Computed values

We ran RPBE on rescaled r2SCAN geometries on (111) cleavage through a layer of substitutional Se on Ir sites in cubic Ir (space group Fm3̄m, #225) (Se areal density 3.91 nm⁻², i.e. 1 per 4 in-plane primitive cells, uncharged cell, interlayer spacing 2.22 Å at the cut) (remark: not checked against measurements) and found that its change in the work of rigid separation from the pure host value, per selenium atom is -1.58 eV, its ideal cleavage strength (rigid separation, estimated at the opening where the r2SCAN stress peaks) is 28.2 GPa and its relative change in peak traction compared with the pure crystal, estimated at the r2SCAN peak opening is -24.3 %.

We ran PBEsol on rescaled r2SCAN geometries on (100) cleavage through a layer of substitutional Se on Cu sites in cubic Cu (space group Fm3̄m, #225) (Se areal density 3.92 nm⁻², i.e. 1 per 4 in-plane primitive cells, uncharged cell, interlayer spacing 1.79 Å at the cut) (remark: not checked against measurements) and found that its change in the work of rigid separation from the pure host value, per selenium atom is -1.43 eV, its ideal cleavage strength (rigid separation, estimated at the opening where the r2SCAN stress peaks) is 18.6 GPa and its relative change in peak traction compared with the pure crystal, estimated at the r2SCAN peak opening is -25.4 %.